Computed values

crystal	space group	system	functional	remark	highest phonon wavenumber at q = 0 (without LO–TO splitting) [cm^-1]
LaLuCo₂Si₂	Imma	+2.4% uniaxial strain parallel to [100]	r2SCAN meta-GGA	without LO-TO splitting	386